First-principles data

| Formula | Symmetry | Functional | Remark | Mixing energy relative to Al3PAs2 and Al3SbAs2 in the Imm2 structure [meV/atom] |
|---|---|---|---|---|
| Al6SbPAs4 | Cm | DFT-r2SCAN | doubtful: it includes the strain energy of another functional's geometry | 10.58 |
| Al12Sb3PAs8 | Cm, #8 | HSE03 | doubtful: it includes the strain energy of another functional's geometry | 6.466 |